DFT results

With PW91, we obtain for a 2D sheet of HfSeTe (P3m1) (3-layer-thick film) (remark: doubtful) a WF of 4.9 eV. With DFT (PBE), we obtain for a 2D sheet of TaMoS4 (Pmmn) (2-layer-thick film) a WF of 5.9 eV. Calculations on the (010) surface of FeB-type TiSi (film thickness 9.1 Å) with WC yield a WF of 3.7 eV. With DFT (LDA), we obtain for a sheet of WHfSe4 (Cm) (1 layer) a WF of 5.8 eV. With DFT (PBE), we obtain for the (100) surface of FeNiB2 (Pmn21) (7.7 Å film) (remark: doubtful) a WF of 5.1 eV. Calculations on a 2D sheet of MoSTe (R3m) (5-layer-thick film) with PBE+D3(BJ) (remark: doubtful) yield a WF of 3.3 eV. Calculations on the (110) surface of In2AgSn (P4/mmm) (film thickness 7.0 Å) with DFT (PBE) yield a WF of 4.0 eV. With revPBE+D3(BJ), we obtain for a (001) film of CdO (about 12 Å thick) (remark: doubtful) a WF of 4.8 eV. With revPBE, we obtain for a (10-10) film of Ni (about 9 Å thick) a WF of 4.6 eV. Calculations on the (100) surface of Li2AgCd (F-43m) (film thickness 9.2 Å) with PBE+D3 yield a WF of 3.8 eV. Calculations on a sheet of HfSnS2Se2 (Pm) (2 layers) with DFT (LDA) (remark: doubtful) yield a WF of 6.2 eV. With DFT (r2SCAN), we obtain for a (10-10)-oriented film of BaMg2 (~11 Å thick, outermost Mg replaced by In) a WF of 2.4 eV. With DFT (PBEsol), we obtain for the (110) surface of Ti2AuCu (P4mm) (film thickness 9.0 Å) a WF of 4.5 eV. Calculations on the (100) surface of ZrNiGe2 (Pmn21) (3.9 Å film) with DFT (PBEsol) yield a WF of 4.5 eV. With DFT (LDA), we obtain for the (100) surface of Fe2GaAs (P21) (4.5 Å film) (remark: doubtful) a WF of 4.7 eV. With DFT (PBE), we obtain for the (11-20) surface of Si2CGe (R3m) (6.9 Å film) a WF of 4.4 eV.